DFT results

* AgCd2GaS4 in Pmn21: r²SCAN+rVV10, averaged at 300 K avg. m_h* 1.09 m_0
* Ti5Ga3O in P63/mcm: r2SCAN (remark: the magnetic order is undecided) net magnetization 0.0 μB/atom